DFT results

We ran r2SCAN+rVV10 on Zr(0001) on Ta2C(01−12) (anti-CdI2 structure) and found that its W_sep is 4.05 J/m^2, its min(W_sep, 2γ_metal) is 3.90 J/m^2, its θc is 0 deg and its interface distance d_int is 1.84 Å.
We ran r2SCAN+rVV10 with HSE06 band edges on the hexagonal VB₂(10-12)/tetragonal CuInTe₂(110) interface (remark: this method failed a lab check: a barrier's change between two metals on one substrate) and found that its n-SBH is 0.21 eV and its p-SBH is 0.62 eV.
When hexagonal ZrTe(10-10) grown on tetragonal Si₃Ge(110) [diamond structure (100)] is calculated with r2SCAN+rVV10 (remark: this method failed a lab check: work of separation), the W_sep is 0.86 J/m^2.
We ran r2SCAN+rVV10 with HSE06 band edges on YOF(0001) (rhombohedral oxyfluoride type) with a La(001) overlayer and found that its n-SBH is 1.46 eV.